Calculated properties

LaAu2Ga (P63/mmc); r2SCAN meta-GGA; optical dielectric constant (real part, 633 nm) -2.6; dielectric loss factor ε″ at 633 nm wavelength 11
Mg3PdZn2 (P4/mmm); r2SCAN meta-GGA; formation energy from the elements -0.32 eV atom⁻¹